With HSE06, we obtain for interstitial H near the interface of amorphous Al2O3 on amorphous InGa3Zn2O8 (2.6 Å into the amorphous Al2O3 from interface 1, bonded to 1 O at charge +1, bonded to 1 Al at charge -1) (remark: one site in one model) a net spin moment, q = -1 of 0.00 μ_B, a minimum bond length at the H atom (H–Al bond), charge state -1 of 1.609 angstrom and a net atomic charge on the H atom from IAO population analysis, charge state -1 of -0.27 e.
With ωB97M-V/SMD//B3LYP-D4, we obtain for the aqueous cleavage of the Si-Ge bond of Si(GeH3)2F-GeH3 (a cluster model of SiGe) by HF (3 further explicit waters, etchant at 1 mol/L, associative path) (remark: this method missed its lab check; the change with temperature is unreliable; ωB97M-V's barriers for Ge and SiGe are far above those from measured etch rates) an activation free energy at 80 °C (largest rise from the reactants or any earlier minimum) of 86.2 kJ mol⁻¹ and a common logarithm of the transition-state theory (TST) rate per bond per second in 1 molar etchant at 80 °C of 0.1.
With ωB97M-V/SMD//B3LYP-D4, we obtain for the aqueous cleavage of the Si-Si bond of SiH(SiH3)(OH)-SiH3 (a cluster model of silicon) by acid hydrolysis with H3O⁺ (3 further explicit waters, etchant at 1 mol/L, associative path) (remark: this method missed its lab check; a structure keeps a stray imaginary mode; probably too high, as the hydronium must stay beside the bond) a Gibbs free energy of the intermediate (adduct) relative to the separated reactants at 25 °C of 43.9 kJ mol⁻¹.
Calculations on a B–C defect pair (B_Si–C_N) in β-Si₃N₄ in P6₃/m (global-minimum configuration found for each charge state) with r2SCAN (remark: the supercell may bias an open shell's anisotropy; not checked against measurements) yield a dΔE_f/dε for (001) in-plane biaxial strain (positive in tension), q = +1, εF = 0 at the VBM of -207 meV/%, a lowest slope of formation energy vs. tensile strain among defect orientations, uniaxial stress along [100], charge +1, Fermi level at the valence band maximum of -82 meV/% and a max ∂E_form/∂ε for [100] uniaxial stress, tension positive, maximum taken over orientations, charge state q = +1, εF = VBM of -23 meV/%.
With LDA on r2SCAN+rVV10 geometries, we obtain for a shorted FeCAP made of (001)-oriented Pca21 Hf₀.₅Zr₀.₅O₂ and W(110) electrodes (8 cation planes, ordered cation sublattice, film's in-plane lattice imposed on bcc W, abrupt monodomain model, P taken from the cubic fluorite reference, top-interface F excess of 1/2 per topmost cation) (remark: not checked against measurements) a ferroelectric modulation of the two-interface mean electron barrier (P↑ minus P↓) of 0.14 eV and an excess energy of the P↑ state over the P↓ state of -0.18 J m⁻².
Calculations on the removal of one surface atom as CuBr2(g) on copper (110) surface, bare before adsorption, with 5.6 × 10¹⁴ Br atoms/cm² adsorbed (in-plane supercell area: 0.72 nm2) with rev-vdW-DF2//r2SCAN+rVV10 (remark: not checked against measurements; an upper bound) yield an energy required for removal at the least strongly held site found, any ligands being taken from the surface of 4.47 eV.
Calculations on the reaction O-Zr(NMe2)3* → O-Zr(NMe2)(NMeCH2)* + HNMe2 (hydrogen transfer between ligands; following O-H* + Zr(NMe2)4 → O-Zr(NMe2)3* + HNMe2; the grafted Zr is bonded to one O and one OH of the surface) on α-cristobalite SiO2(101) with 4.9 single silanols per nm² (1.63 nm² cell) with r2SCAN+rVV10 (remark: not checked against measurements; a lower path may exist; other bonds change too) yield a reverse activation energy from the adsorbed products of 1.03 eV.
With ωB97M-V//r2SCAN+rVV10, we obtain for an inhibitor layer of trimethoxy(phenyl)silane (bound by SiPh(OMe)3 + H* → SiC8H11O2* + CH4O) on amorphous Al2O3 with 7.2 OH per nm² (1.11 nm² cell) (remark: r2SCAN+rVV10 missed its lab check on layers' densities and losses; one patch of a glass that a learned potential made; sensitive to the site; the slab has a lower form) an incremental reaction energy per molecule from 0 to 0.9 molecules per nm² of -1.25 eV and an incremental reaction energy per molecule from 0.9 to 1.8 molecules per nm² of -1.10 eV.
With harmonic transition-state theory on RPBE//rev-vdW-DF2, we obtain for CH₃C(O)O* → CH₃CO* + O* on Ir(111) a log10(kf/s⁻¹) at 200 °C of -5.1, a log10(kf/s⁻¹) at 300 °C of -2.0, a log10(kf/s⁻¹) at 400 °C of 0.1 and a log10 kb (s⁻¹ per site, unit coverages) at 300 °C of 2.7.
Calculations on the aqueous cleavage of the B-O bond of [B(OH)2(OOH)-OH]⁻ by H2O2 (keeping its O-O bond) (reactants plus 3 explicit H2O, etchant conc. 1 M, dissociative mechanism) with ωB97M-V/C-PCM//B3LYP-D4 (remark: this method missed its lab check) yield a Gibbs free energy of association of the separated reactants into the reactant complex at 25 °C of -7.1 kJ mol⁻¹, a Gibbs energy of the first transition state relative to the separated reactants (B-O breaks and H transfer, 25 °C) of 47.8 kJ/mol, a free-energy change at 25 °C from the separated reactants to the intermediate with the bond broken and the site left vacant of 14.4 kJ mol⁻¹, a G(TS2) − ΣG(isolated reactants) for the B–O bond-forming step at 25 °C of 38.4 kJ mol⁻¹ and a ΔGPC relative to isolated reactants (T = 25 °C) of -10.6 kJ mol⁻¹.
With rev-vdW-DF2, we obtain for the transition state for diffusion of B into the Al-terminated θ-CuAl2(001) surface (1.4 B atoms/nm², between its most stable site on the surface and that up to 2.15 Å deep) a z(B) − z(top atoms of clean surface) of 0.71 angstrom, a B–Cu NN distance of 2.02 angstrom, a B–Al NN distance of 2.07 angstrom and an AIM atomic charge q_B of -1.42 e.
Calculations on gaseous GeH3(NEtMe) (name: (ethylmethylamino)germane) with binary-encounter-Bethe (BEB) theory on Hartree-Fock orbitals with an ωB97M-V threshold (remark: not checked against measurements) yield a total EI cross section (70 eV) of 14.8 Å², a total EI cross section (100 eV) of 14.3 Å², a total EI cross section (200 eV) of 11.2 Å², a total EI cross section (500 eV) of 6.45 Å² and a total EI cross section (1000 eV) of 3.89 Å².
Calculations on 4-atom Rh cluster on the Mo(110) surface (lowest-lying isomer found, unreacted with the support) with PBEsol (remark: the same calculation in r2SCAN+rVV10 missed its lab check) yield an average adatom–adatom binding energy per atom of the cluster, isolated-adatom reference (positive = attractive) of 0.17 eV, an E_detach (one atom to an isolated adatom) of 0.31 eV, a formation energy per atom relative to the bulk metal of -0.28 eV, an average binding energy per atom of the supported cluster, free-atom reference (positive = bound) of 6.96 eV and a dissociation energy into adsorbed 2-atom and 2-atom clusters of 0.46 eV.
Calculations on Al adlayer on the Rh(111) surface (periodic surface cell of 1.01 square nanometres) with r2SCAN+rVV10//rev-vdW-DF2 (remark: not checked against measurements; lies above a mixture of thinner and denser layers in rev-vdW-DF2; the slab's lower magnetic state isn't used) yield a ΔEf per adsorbate at 4.0 nm^-2 vs. Al(s), mean of -1.21 eV and a ΔEf per adsorbate at 6.0 nm^-2 vs. Al(s), mean of -1.28 eV.
Calculations on the transition state of the gas-phase ligand exchange Rh(hfac)(CO)2 + AlH3 → RhH(CO)2 + AlH2(hfac) (singlet path, step 2 of 2; hfac: hexafluoroacetylacetonate) with ωB97X-D3(BJ) yield an Al-O bond distance (bond that forms during the reaction) of 1.87 angstrom and a Mayer bond order for the aluminum–oxygen bond established in the course of the reaction of 0.78.
With PBE0-D3(BJ)/SMD//B3LYP-D4 with no outer waters, we obtain for the aqueous conversion of [Sb(NH2OH)(OH)3] (seesaw, singlet, ligand bound by 1 amine N, protonated at O on N) to [Sb(NH2O)(OH)2(H2O)] (seesaw, singlet, ligand bound by 1 O on N) (balanced by liquid water; ligand, in any protonation state: hydroxylamine) (remark: not checked against measurements) a standard Gibbs energy change (ΔG°, 25 °C) of 7.4 kJ mol⁻¹.
With r2SCAN + a Boltzmann size-effect model, we obtain for B2 PdLu ((001) single crystal, transport along [100], fully diffuse surface scattering (p = 0)) (remark: not checked against measurements; its bulk resistivity comes from a calculation that missed its lab check) a resistivity at 295 K for a film thickness of 5 nm of 12.1 micro-ohm cm, a resistivity at 295 K for a film thickness of 10 nm of 10.1 micro-ohm cm and a resistivity at 295 K for a film thickness of 20 nm of 8.97 micro-ohm cm.
With r2SCAN+rVV10, we obtain for the reaction Si-H + HBr → Si-Br + H2 of one molecule with one Si-H bond in hydrogenated amorphous silicon nitride (SiN:H) with 20% H (modelled as Si44N62H26) (at one 1.48 Å bond picked for a low product, with the attacked Si bonded to 1 H and 3 N, and the leaving H to 1 Si) (remark: barely checked against measurements; the glass is a bond-switching model; probably about 0.2 eV too low, to judge by coupled cluster on molecules) a ΔE‡ (relative to the separated gas molecule and glass) of 0.90 eV and an activation barrier ΔE‡ referenced to the molecule's most stable precursor state at the bond of 1.62 eV.
Calculations on a Zn atom (bonded to 5 O at 1.97 to 2.29 Å) in amorphous InGaZnO4 (defect-free, quenched sample 4) with r2SCAN (remark: such values missed their lab check; a learned potential made the glass) yield a C_Q(⁶⁷Zn) of -23.8 MHz and an EFG tensor asymmetry of 0.51.
With PBEsol + Boltzmann transport with a constant mean free path, we obtain for Ni₂LuSi₂ in I4/mmm (geometry optimized at the r²SCAN level) (remark: the same calculation in r2SCAN missed its lab check) a weak-field ordinary Hall coefficient at 295 K with the magnetic field along the a axis of 0.550 ×10⁻¹⁰ m³/C, an ordinary part of the weak-field Hall coefficient at 295 K for H//c (RH < 0 if electron-like) of -0.615 ×10⁻¹⁰ m³/C and a direction-averaged initial slope dρ_H/dB of the ordinary Hall resistivity at 295 K (negative if electron-like) of 0.162 ×10⁻¹⁰ m³/C.
Calculations on a stack of α-In2Se3 (fourfold side up), α-In2Se3 (fourfold side down) and α-In2Se3 (fourfold side down) (bottom to top) in AcBbA CbBaC AbBcA stacking (stacking listed bottom to top, anions in uppercase) with r2SCAN+rVV10 (remark: not checked against measurements; rough, as the gap is nearly or fully closed) yield a difference in mean electrostatic potential at the atomic sites (layer 2 minus layer 1, counted from the bottom) of 153.3 mV, an interlayer charge transfer (electrons moving from layer 1 up to layer 2) of -3.04 ×10¹² cm⁻², a difference in mean electrostatic potential at the atomic sites (layer 3 minus layer 2, counted from the bottom) of -1017.7 mV and an interlayer charge transfer (electrons moving from layer 2 up to layer 3) of -7.88 ×10¹² cm⁻².
Calculations on the aqueous cleavage of the Si-O bond of Si(OSi(OH)3)2F-OSi(OH)3 (a cluster model of SiO2) by water (microsolvated by 3 additional waters, in pure water, associative channel) with r2SCAN-D4/SMD//B3LYP-D4 (remark: this method missed its lab check) yield a Gibbs free energy of association of the separated reactants into the reactant complex at 25 °C of -16.1 kJ mol⁻¹, a Gibbs free energy at 25 °C of adduct intermediate Int1 referenced to the infinitely separated reactants of 41.2 kJ mol⁻¹, a Gibbs free energy of the second transition state (H transfer) relative to the separated reactants at 25 °C of 43.8 kJ mol⁻¹, a ΔG(separated reactants → adduct Int2) at 25 °C of 43.0 kJ mol⁻¹, a ΔG‡ for H transfer via TS3 measured from the separated reactants at 25 °C of 44.7 kJ mol⁻¹ and a Gibbs free energy of the third intermediate (adduct) relative to the separated reactants at 25 °C of 44.9 kJ mol⁻¹.
Calculations on a freestanding Hf₀.₅Zr₀.₅O₂ membrane with (010) faces and 6 cation layers, derived from the polar oIII polymorph (Pca2_1) (polarization along the c axis, alternating Hf/Zr layers, coverage of 1 HF per 27 Å² on each surface) with LDA on r2SCAN+rVV10 geometries (remark: not checked against measurements; sensitive to the arrangement of H) yield a magnitude of the vacuum-level offset between the two faces of 0.00 eV.
With LDA on r2SCAN+rVV10 geometries, we obtain for a freestanding Ga₂O₃ membrane with (001) faces and 6 cation layers, taken from the β polymorph (C2/m) (indexed on a 12.2 × 3.0 × 5.8 Å cell, 2×1 cell, with 1 × (O replaced by 2 Cl) on each face per 37 Å² cell) (remark: not checked against measurements) a surface energy σ (mean of both faces, relative to the crystal and free HCl and H2O at 0 K) of 0.71 J m⁻², an energy relative to the bulk β (C2/m) phase and free HCl and H2O at 0 K of 137.3 meV per cation, a ΔE_rxn per O exchanged for 2 Cl (clean-slab reference, HCl consumed, H₂O formed, negative if favored) of -2.299 eV and a magnitude of the vacuum-level offset between the two faces of 0.00 eV.